Computed values

[PBEsol] O₅Ta₂ (#65): energy difference ΔE with respect to the Pmm2 phase = -29.72 meV per atom